DFT results

HSE06 on r²SCAN geometries predicts that an O atom (bonded to 2 In and 2 Zn; 2.98 Å from the defect) at interstitial H (charge +1; as a hydroxyl; nearest metals Zn at 2.4 Å, Zn at 2.6 Å, Zn at 2.6 Å, In at 2.7 Å and In at 2.8 Å) in amorphous In-Zn oxide (In:Zn = 1:2) (remark: such values missed their lab check; a learned potential made the glass) has a C_Q(¹⁷O) of 3.63 MHz. scalar-relativistic ωB97M-V predicts that an isolated pair of neutral O and Rh atoms (lowest electronic state found, head-on collision, by centre-of-mass energy) (remark: not checked against measurements) has a distance of closest approach at 1000 eV of 0.4464 Å and a distance of closest approach at 3000 eV of 0.2909 Å. transition-state theory on HSE06-D3(BJ)//r²SCAN+rVV10 predicts that the reaction [C2F3O2]* + Ru(EtCp)2 → EtCp* + [C2F3O2]Ru(EtCp) (Ru(EtCp)2 = bis(ethylcyclopentadienyl)ruthenium) at a full inhibitor layer of CF3COOH (bound by CF3COOH + OH* → C2O2F3* + H2O; 3.4 per nm²), less one molecule per cell, on amorphous SiO<sub>2</sub> film surface with an areal OH density of 4.1/nm² (1.45 nm² supercell, gas pressure 10 Pa) (remark: not checked against measurements; a higher saddle may lie on the way; from a constrained structure, not a true saddle; one patch of a glass that a learned potential made; the by-product is still bonded; the separated products may be too high; the slab has a lower form; with estimated vibrations) has a common logarithm of the net per-site reaction rate in s⁻¹ at 150 °C, competition from other reactions ignored of -29.1, a common logarithm of the net per-site reaction rate in s⁻¹ at 250 °C, competition from other reactions ignored of -23.4 and a common logarithm of the net per-site reaction rate in s⁻¹ at 350 °C, competition from other reactions ignored of -20.0. rev-vdW-DF2//r²SCAN+rVV10 predicts that the reaction 1/2 F2(g) → F(surface) on F-adsorbed RuAl(110) (θ = 8.0 F/nm², initially adsorbate-free surface) (1.00 nm² supercell) (remark: r2SCAN+rVV10 missed its lab check; a rebuilt layer, which a real surface needn't reach; r2SCAN+rVV10's magnetism here may be an artefact) has a mean reaction energy between zero coverage and this coverage of -4.09 eV and a ΔE<sub>r</sub> averaged over the coverage interval starting at 4.0 nm⁻² and ending at this coverage of -4.42 eV. optB86b-vdW on r²SCAN geometries predicts that Mo migration by the interstitial mechanism in NbC (Fm-3m) (remark: not checked against measurements) has an activation energy for migration in three dimensions of 0.27 eV and a formation energy of the highest transition state for Mo migration, referenced to bulk Mo of 9.66 eV. rev-vdW-DF2//r²SCAN+rVV10 predicts that the reaction HfCpCl3 → Hf(C5H5)Cl2* + Cl* (HfCpCl3 = trichloro(cyclopentadienyl)hafnium) at a full inhibitor layer of acetylacetone (enol) (bound by Hacac → C5H7O2* + ½ H2; 2.5 per nm²) on clean (0001) surface of ruthenium (surface cell area 1.57 nm²) (remark: not checked against measurements; the inhibitors move aside, over an unknown barrier) has an energy of the adsorbed products relative to the separated reactants of -0.12 eV. transition-state theory on optB88-vdW//r²SCAN+rVV10 (no better than guessing on published processes) predicts that the initial uptake of SiHCl3 with no inhibitor on bare Si0.5Ge0.5(100), with buckled dimers (p(2×2)) versus amorphous SiO2 with 4.1 OH per nm² (P<sub>prec</sub> = 10 Pa) (remark: r2SCAN+rVV10 missed its lab check on sticking probabilities; first steps on ideal surfaces, not a film's selectivity; one patch of a glass that a learned potential made; the slab has a lower form; this approach missed its lab check on selectivity) has a log10 of the uptake rate on bare SiGe over that on SiO2 (400 °C) of 3.0 and a log10 of the uptake rate on bare SiGe over that on SiO2 (500 °C) of 2.5. r²SCAN with semicore states predicts that an O atom (bonded to 1 Ga and 2 Zn at 1.75 to 1.94 Å) in amorphous In-Ga-Zn oxide (In:Ga:Zn = 1:1:2) (defect-free, quenched sample 6) (remark: such values missed their lab check; a learned potential made the glass) has a C_Q(¹⁷O) of 6.12 MHz. r²SCAN+rVV10 on rev-vdW-DF2 geometries predicts that an ordered monolayer of the phosphonic acid C12H27O3P (R-PO(OH)2 → RPO3H* + ½ H2, R = dodecyl) on pristine (111) facet of Ir (5.24 × 10¹⁴ molecules/cm², 1 per cell) (remark: not checked against measurements; a thicker slab probably binds a little more strongly) has a reaction energy per molecule relative to the uncoated surface and gas-phase molecules (negative = favorable) of -2.37 eV. r²SCAN predicts that TaAl<sub>3</sub> (tantalum trialuminide) (I4/mmm, #139) (D022 structure, in shear on (010) along [100], other stresses relaxed) has a frequency of the softest non-translational phonon mode in a small supercell under 21% shear strain (negative values denote imaginary modes) of 2.40 THz. ωB97M-V//ωB97X-D3(BJ) predicts that gaseous RuCl3⁺ (triplet, cation of: ruthenium trichloride) has an electronic energy of the quintet relative to the triplet of 0.16 eV. r²SCAN+rVV10 gives one H2O molecule in a-C:H with 36 at.% H (modeled as C<sub>96</sub>H<sub>54</sub>) (most favorable site in one cell, center to nearest glass atom 2.35 Å before insertion, shortest contact after insertion 1.95 Å for H–H) (remark: not checked against measurements; the glass is a bond-switching model; for the intact gas, which may also react with the glass) an incorporation energy relative to the isolated gas species (negative if bound) of -0.45 eV and a change in zero-point energy on dissolution of 0.05 eV. HSE06 on r²SCAN geometries predicts that a Zn atom (bonded to 4 O; 2.59 Å from the defect) at interstitial H (charge -1; as a hydroxyl; nearest metals Zn at 2.4 Å, Zn at 2.6 Å, Zn at 2.7 Å, Zn at 2.7 Å and Zn at 2.9 Å) in amorphous ternary oxide containing indium and zinc in a mole ratio of 1 to 1 (remark: such values missed their lab check; a learned potential made the glass; it may ionize in a larger cell; metals trap two of the electrons, and in HSE06 such forms are almost never as stable as charge +1; includes a lasting rearrangement of the glass) has an electric quadrupole interaction constant C_Q(⁶⁷Zn) of 27.8 MHz. r²SCAN predicts that an O atom (bonded to 2 Ga and 2 Zn at 1.84 to 2.18 Å) in amorphous ternary oxide containing gallium and zinc in a mole ratio of 1 to 1 (pristine, quenched model 2) (remark: such values missed their lab check; a learned potential made the glass) has a C_Q(¹⁷O) of 3.40 MHz and an asymmetry η<sub>Q</sub> of the quadrupole coupling tensor of 0.65. DD-PBE0 gives N on O's site in amorphous In-Ga oxide (In:Ga = 2:1) (at an O site originally bonded to In at 2.14 Å, In at 2.16 Å, In at 2.20 Å, In at 2.38 Å) (remark: a learned potential made the glass; not checked against measurements, and a related check on crystals missed; one site in one model) a charge-state transition level (+1/-1) under the CBM of 0.96 eV and a charge-state transition level (+1/-1) referenced to the VBM of 2.28 eV. LAK on r²SCAN geometries gives an O atom (bonded to 4 In; 3.61 Å from the defect) at an O vacancy (charge 0; the missing O was bonded to 2 In and 1 Ga; nearest metals Ga at 1.7 Å, In at 1.9 Å, In at 2.0 Å, Ga at 3.7 Å and In at 3.7 Å) in amorphous ternary oxide containing indium and gallium in a mole ratio of 1 to 1 (remark: such values missed their lab check; a learned potential made the glass; the structure isn't a minimum in HSE06) a C_Q(¹⁷O) of -3.05 MHz. HISS gives ordinary Si–O bond in the vicinity of the interface of amorphous SiO<sub>2</sub> on amorphous InGaZnO<sub>4</sub> (0.1 Å into the amorphous InGaZnO4 from interface 2, total charge 0, reaction: Si-O + H2 → Si-H + H-O) (remark: one path at one site in one model; an end point may not be fully relaxed; the path dips below its end; the products have a lower arrangement; not checked against measurements) a final-state energy, E<sub>FS</sub>, with the bare neutral site and H<sub>2</sub> in the gas phase as the energy zero of 1.58 eV. ωB97M-V//ωB97X-D3(BJ) gives NbF<sub>5</sub> + HCl → NbClF<sub>4</sub> + HF (gas-phase protonolysis) a κ<sub>Eck</sub> at 100 °C for the highest-lying TS of 1, a κ<sub>Eck</sub> at 200 °C for the highest-lying TS of 1, a κ<sub>Eck</sub> at 300 °C for the highest-lying TS of 1 and a κ<sub>Eck</sub> at 400 °C for the highest-lying TS of 1. HSE06 on r²SCAN+rVV10 geometries gives gadolinium- and titanium-doped Pca2_1 ZrO<sub>2</sub> with the two dopants on 6.25% and 3.12% of the cation sites respectively and 1.56% of the O sites vacant for charge compensation (stress-free, single Zr<sub>29</sub>Gd<sub>2</sub>TiO<sub>63</sub> special quasirandom structure, collective polarization reversal through the nonpolar tetragonal intermediate) (remark: 4f levels left out) a calculated VBM–CBM gap (at the transition state) of 4.5 eV. ωB97M-V/C-PCM//B3LYP-D4 gives the aqueous Si(OH)<sub>3</sub>-N(CH<sub>3</sub>)<sub>2</sub> + H<sub>3</sub>PO<sub>4</sub> reaction (Si–N cleavage, SiCN cluster model) (with 3 extra explicit water molecules and 1 M etchant, via an associative route) (remark: this method missed its lab check) a complexation free energy at 25 °C (reactant complex minus separated reactants) of -28.8 kJ mol⁻¹, a ΔG<sub>TS1</sub> relative to the sum of the isolated reactants (Si–O bond making, T = 25 °C) of -16.5 kJ mol⁻¹, a ΔG(separated reactants → intermediate adduct) at 25 °C of -44.8 kJ mol⁻¹, a G(TS2) − G(separated reactants) for the Si–N bond-breaking step at 25 °C of -19.1 kJ mol⁻¹ and a relative Gibbs energy of the post-reaction complex (25 °C, separated reactants as zero) of -103.2 kJ mol⁻¹. ωB97M-V without VV10//ωB97X-D3(BJ) gives gaseous AlFCl2 (name: dichlorofluoroaluminium) (remark: not checked against measurements) an isotropic static electronic polarizability of 7.28 Å3. CCSD(T)//ωB97X-D3(BJ) gives the gas-phase ion-pair formation e⁻ + PH(OMe) → PH⁻ + OCH3⁺ (rearranged) + e⁻ (remark: not checked against measurements) an E<sub>th</sub> (thermochemical, 0 K) of 9.49 eV. RPBE predicts that B in an interstitial position (B<sub>i</sub>) in NiAl (nickel monoaluminide) (Pm-3m, #221) (remark: not checked against measurements) has a ΔE<sub>f</sub> relative to the most stable B site (Ni-rich limit set by E<sub>f</sub> = 0 for a native defect) of 1.53 eV, a ΔE<sub>f</sub> relative to the most stable B site (Al-rich limit set by E<sub>f</sub> = 0 for a native defect) of 0.93 eV and a formation energy above that of the most favorable B site, for chemical potentials at the middle of their allowed range of 1.08 eV. CCSD(T)//ωB97X-D3(BJ) predicts that the gas-phase dissociative ionization e⁻ + InMe3(NH3) → InMe2(NH3)⁺ + CH3 + 2 e⁻ (remark: not checked against measurements) has an E<sub>th</sub> (thermochemical, 0 K) of 7.91 eV. r²SCAN gives interstitial N at the coincidence interface of Si-terminated CoSi2(111) with N-terminated WC-type TaN(0001) (most favourable interstitial site, a single solute atom per 0.86 nm², 7:12 in-plane cell ratio, misoriented by 10.9°, TaN strained -2.2%/-2.2%) (remark: not checked against measurements; an idealized interface, with no sites tried inside the TaN; a lower structure may exist; the clean interface may be only metastable) a segregation energy referenced to an interstitial site in bulk CoSi<sub>2</sub> (negative values favor segregation) of -2.26 eV. PBEsol predicts that Ca/Hf co-doped zinc-blende Al<sub>0.75</sub>Sc<sub>0.25</sub>N (2.08% Ca and 2.08% Hf, as fractions of cation sites) (no applied stress, one SQS realization with cell contents Al<sub>34</sub>Sc<sub>12</sub>HfCaN<sub>48</sub>) (remark: not checked against measurements) has an energy difference from the wurtzite phase, E − E<sub>wurtzite</sub> of 107.9 meV per formula unit. B3LYP-D4/C-PCM predicts that the first transition state in the aqueous cleavage of the Si-H bond of Si(SiH3)(OH)2-H (a cluster model of silicon) by water (3 further explicit waters, in pure water, associative path; at this point: Si-O forms and 2 H transfers) has a length of the Si–H bond to the leaving group of 1.561 Å, a modulus of the imaginary frequency ω<sub>i</sub> of 637 1/cm, a d(Si–O) of the forming bond of 1.803 Å and an angle of the bond being formed to the leaving-group bond of 177 degrees. r²SCAN gives polar orthorhombic (Pca21) ZrO2 with Ca on 3.12% of the cation sites and compensating vacancies on 1.56% of the O sites ((111) film at +3% biaxial strain, one quasi-random Zr31CaO63 cell, single domain, axis 1 the long one and 3 along the polarization as counted from fluorite) (remark: not checked against measurements; the polar phase is strongly distorted) a piezoelectric modulus e<sub>33</sub> of -1.49 C/m2, a piezoelectric modulus e<sub>31</sub> of -3.42 C/m2, a piezoelectric modulus e<sub>32</sub> of -2.82 C/m2, a piezoelectric modulus e<sub>15</sub> of -0.34 C/m2 and a piezoelectric modulus e<sub>24</sub> of 0.98 C/m2. r²SCAN gives a substitutional Ta atom (Ta<sub>Cu</sub>) in Cu (copper) (Fm-3m, #225) (remark: the same calculation in PBEsol missed its lab check) a relaxation volume ΔV<sub>rel</sub> of 7.9 Å3, a slope of the defect formation energy versus biaxial strain in the (111) plane (tensile positive) of -103 meV/% and a strain derivative of the defect formation energy under uniaxial tension along [100] of -14 meV/%. PBEsol predicts that Mg-Hf co-doped wurtzite Al<sub>0.75</sub>Sc<sub>0.25</sub>N with 4.17% Mg and 4.17% Hf on the cation sites (no applied stress, one SQS realization with cell contents Al<sub>32</sub>Sc<sub>12</sub>Hf<sub>2</sub>Mg<sub>2</sub>N<sub>48</sub>) (remark: the same calculation in r2SCAN+rVV10 missed its lab check) has a thickness-extensional coupling factor squared, k_t² of 21.2 %. r²SCAN gives O interstitial in amorphous In-Ga-Zn-O (In:Ga:Zn = 2:1:1) (charge 0, as a peroxide ion, with O bonded to In at 2.25 Å, In at 2.34 Å, and O bonded to In at 2.23 Å, In at 2.29 Å, In at 2.30 Å) (remark: a learned potential made the glass) a bond distance R_O–O of 1.515 Å, a highest harmonic LVM wavenumber of the defect in a rigid host of 829 1/cm and a mean q<sub>Bader</sub> of that O of -0.74 e. PBEsol + Landauer transport predicts that Cl solute at the Rh Σ5(310)[001] STGB (fcc) (replacing Rh, 1.09 solute atoms per nm²) (remark: the same calculation in r2SCAN missed its lab check on pure metals' clean boundaries; the solute changed the boundary's structure; may not be converged) has an added area-specific resistance vs. the undoped boundary of -0.024 fΩ m², a resistance–area product (RA) of 0.520 fΩ m², an average probability of electron reflection of 55.0 % and an area-normalised Landauer conductance, G/A of 1.058 ×10¹⁵ S/m².